Task: estimate the r2SCAN meta-GGA result for a Zn atom (bonded to 5 O; 3.30 Å from the defect) at interstitial H (charge +1; as a hydroxyl; nearest metals Zn at 2.2 Å, In at 2.5 Å, In at 2.6 Å, Ga at 2.6 Å and In at 2.7 Å) in amorphous InGaZnO<sub>4</sub> (remark: not checked against measurements; a learned potential made the glass; without the cell's charged background, about 0.2 eV higher per unit of positive charge; with the core hole its sign may differ).
Answer: initial-state chemical shift of the Zn 1s binding energy from its mean in the defect-free film 0.02 eV and change in the atom's initial-state Zn 1s binding energy on introducing the defect 0.08 eV

Q: What does r²SCAN+rVV10 on r²SCAN geometries give for an extra Mo atom in amorphous SiO2 (charge +1, Fermi level at mid-gap, mean over cells' lowest sites) (remark: not checked against measurements; a learned potential made the glass)?
A: The formation energy in the Mo-rich limit (bulk Mo reference) is 4.12 eV and the solution energy with a gas-phase Mo atom as reference is -1.87 eV.

Q: What does transition-state theory on optB88-vdW//r²SCAN+rVV10 (no better than guessing on published processes) give for the initial uptake of SiH4 with no inhibitor on bare Si(100) in the p(2×2) buckled-dimer reconstruction relative to OH-terminated amorphous SiO<sub>2</sub> (4.1 groups/nm²) (under 10 Pa of precursor) (remark: r2SCAN+rVV10 missed its lab check on sticking probabilities; first steps on ideal surfaces, not a film's selectivity; one patch of a glass that a learned potential made; the limits are for a further step that takes 1 s or no time; the slab has a lower form; this approach missed its lab check on selectivity)?
A: The lower limit of log₁₀[r<sub>uptake</sub>(bare Si)/r<sub>uptake</sub>(SiO<sub>2</sub>)] at 600 °C is 5.7 and the upper limit of log10 selectivity (ratio of uptake rates) for bare Si over SiO<sub>2</sub> at 600 °C is 6.8.

Q: What does transition-state theory on ωB97M-V//r²SCAN+rVV10 give for the reaction MoCl5 → MoCl4* + Cl* on amorphous HfO2 with 6.7 OH per nm² (1.19 nm² cell, gas at 10 Pa) (remark: r2SCAN+rVV10 missed its lab check on sticking probabilities; includes a rearrangement of the surface; one patch of a glass that a learned potential made; other bonds change too)?
A: The Arrhenius parameter E<sub>a</sub> for the rate constant from the adsorbed state at 250 °C is 0.37 eV and the log k (base 10, k in s⁻¹) for the surface reaction from the adsorbed state at 250 °C is 8.4.

Task: estimate the ωB97X-D3(BJ) result for gaseous ZrClBr3⁺ (doublet, cation of: tribromochlorozirconium).
Answer: energy of zero-point vibrations 0.106 eV, lowest harmonic vibrational frequency 44 1/cm and maximum harmonic wavenumber ν̃_max 477 1/cm

Task: estimate the RPBE//rev-vdW-DF2 result for AlH<sub>2</sub>Cl* dissociation to AlH<sub>2</sub>* + Cl* at the (110) surface of tungsten (remark: this method puts whole depositions too far uphill).
Answer: surface reaction energy ΔE, each adsorbate in its own cell 0.33 eV

Q: What does ωB97M-V/SMD//B3LYP-D4 give for the aqueous scission of the gallium–oxygen bond in GaF<sub>2</sub>(H<sub>2</sub>O)-OGa(OH)<sub>2</sub>(H<sub>2</sub>O) (a molecular model for Ga<sub>2</sub>O<sub>3</sub>) by HF in the presence of H<sub>3</sub>O⁺ (microsolvated by 3 additional H2O, c(preassociated etchant) = 1 mol/L, entering ligand first adds to the metal center) (remark: this method missed its lab check; includes the metal's uptake of water; the metal may hold too few waters; forms with a further bridge, which can be much lower, were left out)?
A: The reactant complex (RC) electronic energy relative to infinitely separated reactants is -118.6 kJ mol⁻¹, the electronic energy of TS1 (Ga–F bond formation and H transfer) relative to the separated reactants is -90.4 kJ mol⁻¹, the E<sub>el</sub>(intermediate) − E<sub>el</sub>(separated reactants) with the bond intact and a new non-H2O ligand on the metal is -160.8 kJ mol⁻¹, the ΔE(TS2, Ga–O cleavage) relative to separated reactants is -113.5 kJ mol⁻¹ and the relative electronic energy of the product complex (separated reactants set to zero) is -130.2 kJ mol⁻¹.

Q: What does DFT (PBEsol) give for the perovskite compound KTaO<sub>3</sub> (film orientation: (001), biaxial strain: -2%, SG: P4mm, axes: pseudocubic, a ≤ b) (remark: the same calculation in r2SCAN+rVV10 missed its lab check; the cell is polar, so this may be a frozen ferroelectric's response; r2SCAN+rVV10 missed a lab check of how strain shifts anatase's soft mode; the soft mode is very sensitive to the pseudopotentials)?
A: The a-axis soft-mode frequency is 162 1/cm, the frequency of the b-polarised soft phonon is 162 1/cm, the ω<sub>soft</sub> (E ∥ c) is 227 1/cm, the relative weight of the soft mode in the phonon part of the permittivity (E ∥ a) is 0.51, the relative weight of the soft mode in the phonon part of the permittivity (E ∥ b) is 0.51 and the relative contribution of the soft mode to the lattice dielectric constant along c is 0.88.

Q: What does r²SCAN+rVV10 give for rutile-phase TiO<sub>2</sub> containing 2 Y in place of Ti and 1 vacant O site per 8 formula units (most energetically favorable configuration examined, (101) film epitaxially constrained to the SnO<sub>2</sub> lattice, symmetry P1, ideal rutile parent-cell axes) (remark: not checked against measurements; undoped rutile TiO2 comes out much too soft; includes local shifts around the defects)?
A: The site-averaged Ti polar displacement δ<sub>a</sub> is 0.082 angstrom, the mean Ti polar displacement ⟨u<sub>b</sub>⟩ is 0.082 angstrom, the average c-axis polar displacement of titanium atoms is 0.002 angstrom and the ionic polarization P<sub>ion</sub> (nominal charges) is 10.3 μC/cm².

Task: estimate the a collision-limit estimate on CCSD(T)//PBE0-D3(BJ) result for the gas-phase reaction SiH(OMe)3 → Si(OMe)3 + H (remark: not checked against measurements).
Answer: common logarithm of an upper bound on the high-pressure-limit rate constant in s⁻¹ at 200 °C -28.7, common logarithm of an upper bound on the high-pressure-limit rate constant in s⁻¹ at 300 °C -20.8 and common logarithm of an upper bound on the high-pressure-limit rate constant in s⁻¹ at 400 °C -15.2

Q: What does r2SCAN meta-GGA give for cadmium-doped ZrO<sub>2</sub> in the polar Pca2_1 phase, Cd on 6.25% of cation sites with compensating V_O on 3.12% of O sites (zero pressure, one Zr<sub>30</sub>Cd<sub>2</sub>O<sub>62</sub> SQS) (remark: not checked against measurements)?
A: The bulk modulus (Voigt–Reuss–Hill average) is 196 GPa and the Hill shear modulus, G<sub>H</sub> is 92 GPa.

Q: What does scalar-relativistic ωB97M-V give for an isolated Sc⁰–Ba⁰ atom pair (state: lowest found, energy reference: free atoms) (remark: not checked against measurements)?
A: The potential energy of interaction with the atoms 1.2 Å apart is 84.68 eV, the potential energy of interaction with the atoms 1.3 Å apart is 58.79 eV, the potential energy of interaction with the atoms 1.4 Å apart is 41.54 eV, the potential energy of interaction with the atoms 1.5 Å apart is 29.01 eV, the potential energy of interaction with the atoms 1.6 Å apart is 20.32 eV and the potential energy of interaction with the atoms 1.8 Å apart is 9.909 eV.

Task: estimate the CCSD(T)//ωB97X-D3(BJ) result for the gas-phase dissociative electron attachment e⁻ + CoMe(CO) → Co(CO) + CH3⁻ (remark: not checked against measurements).
Answer: reaction threshold energy from thermochemistry at 0 K 2.76 eV

Task: estimate the transition-state theory on ωB97M-V//r²SCAN+rVV10 result for the reaction PH3 → PH2* + H* (opening one of the surface's Si-Ge bonds) on Si0.5Ge0.5(100)-(2×1), with one H on each dimer atom (1.22 nm² cell, gas at 10 Pa) (remark: r2SCAN+rVV10 missed its lab check on sticking probabilities; one random arrangement of the alloy).
Answer: Arrhenius parameter E<sub>a</sub> for the rate constant from the adsorbed state at 250 °C 1.86 eV, log k (base 10, k in s⁻¹) for the surface reaction from the adsorbed state at 250 °C -6.8, log10 of the rate constant of the reverse reaction in s⁻¹ at 250 °C -5.9 and log10 of the forward turnover frequency in s⁻¹ at 250 °C, neglecting the reverse reaction -14.6

Q: What does HSE06-D3(BJ)//r²SCAN+rVV10 give for the reaction Ni* + NbCl5(g) → [1 Nb in Ni's place, with 3 Cl adsorbed]* + NiCl2(g) at a top Ni atom (originally bonded to 5 O) on bare NiO(100) (1.38 nm² cell) (remark: not checked against measurements)?
A: The calculated reaction energy of the conversion reaction is -2.09 eV.

Task: estimate the r2SCAN meta-GGA result for an O atom (bonded to 3 Ga; 3.52 Å from the defect) at an O vacancy (charge 0; the missing O was bonded to 1 In, 2 Ga and 1 Zn; nearest metals Ga at 1.6 Å, In at 1.7 Å, Ga at 2.1 Å, Zn at 2.5 Å and Zn at 3.6 Å) in In-Ga-Zn oxide (amorphous, 1:2:1 metal atomic ratio) (remark: not checked against measurements; a learned potential made the glass; with the core hole its sign may differ).
Answer: initial-state chemical shift of the O 1s binding energy from its mean in the defect-free film 0.17 eV and change in the atom's initial-state O 1s binding energy on introducing the defect 0.30 eV